According to r²SCAN+rVV10, the reaction O-Sn(tBu)(NMe2)2* + H2O → O-Sn(tBu)(NMe2)(OH)* + HNMe2 (co-reactant's ligand exchange; following O-H* + Sn(tBu)(NMe2)3 → O-Sn(tBu)(NMe2)2* + HNMe2; the grafted Sn is bonded to one O of the surface) on (101) face of α-cristobalite (SiO2) bearing 4.9 single silanols (≡Si–OH) per square nanometre (1.63 nm² cell) (remark: charges from the smooth valence density) has a QTAIM charge on the reacting Sn atom at the transition state of 1.99 e and a QTAIM charge on the reacting N atom at the transition state of -1.24 e.